4H-SiC in P63mc, O on C's site next to O on C's site, 4H polytype, charge -1, C1 symmetry, local vibrational mode: the only one found about its light atoms, in a phonon gap by r2SCAN => share of the mode's kinetic energy (on a Si 1.93 Å from the defect's O) 0.02
Pt at the Σ5 (210)[001] symmetric tilt grain boundary in fcc Cu, one solute atom per 0.86 nm² by PBEsol (remark: the same calculation in r2SCAN missed its lab check) => segregation energy from a substitutional site in bulk Cu (negative if bound) (most stable site) -0.33 eV
clean α-Al2O3(0001), surface O atom (bonded to W of the adsorbate; 4.6 Å above the adsorbate-free surface's top heavy atom) beside reacted WCl6 (split into Cl5OW (with O from the slab, on Al) and Cl (on Al)), at a coverage of 0.73/nm² by r²SCAN+rVV10 (remark: other products may be lower) => bond length O-W (to the adsorbate) 1.67 Å
non-crystalline In-Ga oxide of metal composition In:Ga = 3:1, O atom (of those within 4 Å) whose 1s level changes most at an O vacancy (charge 0) by HSE06 on r²SCAN geometries (remark: such values missed their lab check; a learned potential made the glass; some sites may ionize in a larger cell; some sites aren't minima in HSE06; some sites include a lasting rearrangement of the glass) => size of the quadrupole coupling C_Q of ¹⁷O (mean over 28 sites) 4.03 MHz, size of the quadrupole coupling C_Q of ¹⁷O (lowest of 28 sites) 1.28 MHz, size of the quadrupole coupling C_Q of ¹⁷O (highest of 28 sites) 7.11 MHz, scatter (1σ) of the size of the quadrupole coupling C_Q of ¹⁷O (over 28 sites) 1.75 MHz, size of the quadrupole coupling C_Q of ¹⁷O (mean over the 10 sites where it's bonded to 2 In and 1 Ga) 5.29 MHz, size of the quadrupole coupling C_Q of ¹⁷O (mean over the 3 sites where it's bonded to 2 In and 2 Ga) 2.47 MHz
non-crystalline Ga-Zn oxide of metal composition Ga:Zn = 2:1, O atom (bonded to 2 Ga and 1 Zn; 2.73 Å from the defect) at interstitial H (charge +1; as a hydroxyl; nearest metals Zn at 2.3 Å, Ga at 2.4 Å, Zn at 2.8 Å, Ga at 3.0 Å and Ga at 3.1 Å) by LAK on r²SCAN geometries (remark: such values missed their lab check; a learned potential made the glass) => quadrupole coupling C_Q of ¹⁷O 5.52 MHz
Rh-on-Rh(100) thermal ALD with a cyclopentadienyl(butadiene)rhodium dose ahead of each HCOOH dose, doses: 10 Pa for 2 s then 100 Pa for 10 s, with 5 s purges by a mean-field microkinetic model on r²SCAN+rVV10//rev-vdW-DF2 (worse than guessing on published processes) (remark: this model missed its lab check; the precursor already loosens a ligand as it lands; the model has no sink for the precursor's carbon, so any that stays limits growth; saturation is unsure, as dense layers rebuild the surface; no growth of Rh, with solid C favoured; that may be false, as this functional puts deposition too far uphill; not yet steady) => net Rh growth per cycle (300 °C) 0.025 atoms/nm²
amorphous In-Ga-Zn oxide (In:Ga:Zn = 1:2:1), O atom (bonded to 2 Ga and 2 Zn; 2.72 Å from the defect) at interstitial H (charge +1; as a hydroxyl; nearest metals Zn at 2.4 Å, Ga at 2.5 Å, In at 2.7 Å, Zn at 2.8 Å and Zn at 2.9 Å) by r2SCAN (remark: not checked against measurements; a learned potential made the glass; without the cell's charged background, about 0.2 eV higher per unit of positive charge; with the core hole its sign may differ) => initial-state O 1s binding-energy shift (relative to its element's mean in the defect-free film) 0.90 eV, initial-state O 1s binding-energy shift (relative to the same atom without the defect) 0.30 eV
YAG (Al5Y3O12) in #230, Pd_i defect by DD-RSH-CAM => distance from the Pd atom to its nearest neighbour, O (charge +4) 1.93 Å, distance from the Pd atom to its nearest neighbour, O (charge +3) 1.86 Å, distance from the Pd atom to its nearest neighbour, O (charge +2) 1.89 Å, distance from the Pd atom to its nearest neighbour, O (charge +1) 1.96 Å, distance from the Pd atom to its nearest neighbour, O (charge 0) 1.99 Å